Computed values

CsCrH2 (space group I-42d) by r2SCAN+rVV10 -> average volume per atom 19.0 Å³/atom
Na2O2 (space group P-62m, hexagonal) by r2SCANh -> magnetic moment 0.00 μB per atom
Ba2BiO3I (space group C2/m) by r2SCAN+rVV10 -> magnetic moment 0.00 μB per atom
tetragonal KNbO3 by r2SCAN+rVV10 -> theoretical density 4.66 g/cm3, cohesive energy (E_coh) 6.08 eV per atom; vs lab value: KNbO3 (orthorhombic, Amm2): density 4.617 g/cm³
CdNa2O2 (space group Pnc2, orthorhombic) by r2SCAN -> average volume per atom 14.3 Å³/atom
anti-K2NiF4-type As2Ca4O by r2SCAN -> theoretical density 3.42 g/cm3, energy above the lowest-energy combination of other phases -51 meV per atom, cohesive energy (E_coh) 4.37 eV per atom
Na5O6Os (space group C2/m, monoclinic) by r2SCAN -> maximum local moment m_max 0.42 Bohr magnetons, saturation magnetic polarisation Js 0.08 T, Fermi-level spin polarization magnitude 100 %, energetic preference for ferromagnetism over the lowest-lying alternative ordering 3 meV per magnetic atom
AsBr5Mg2Mn2 (space group P-3m1, trigonal) by r2SCAN+U+rVV10 -> theoretical density 4.17 g/cm3, energy above the lowest-energy combination of other phases -47 meV per atom
Ga2O7Si2 (space group C2/m, monoclinic), no spin by r2SCAN -> theoretical density 4.47 g/cm3, cohesive energy (E_coh) 5.71 eV per atom
Bi2KLa5Se6 (space group C2, monoclinic) by r2SCAN -> magnetic moment 0.00 μB per atom
EuN2Zr (space group R-3m, rhombohedral) by r2SCAN -> theoretical density 8.10 g/cm3, energy above the lowest-energy combination of other phases -146 meV per atom, cohesive energy (E_coh) 6.09 eV per atom, DOS at EF 0.58 per eV per atom
Ir2MnTi (space group Fm-3m, cubic) by PBE -> magnetic moment 1.22 μB per atom
Co2HfIn (space group Fm-3m, cubic) by r2SCAN -> computed E_gap 0.00 eV
RuVSbO6 (space group P42nm) by r2SCAN -> maximum local moment m_max 1.31 Bohr magnetons, saturation magnetic polarisation Js 0.00 T, Fermi-level spin polarization magnitude 0.0 %
Ca3FeO4 (space group R-3m, rhombohedral) by HSE06 -> computed smallest direct band-gap energy Eg,dir 3.49 eV, theoretical density 3.92 g/cm3
CaCdSi (space group P-62m, hexagonal) by r2SCAN+rVV10 -> formation energy from the elements -0.45 eV per atom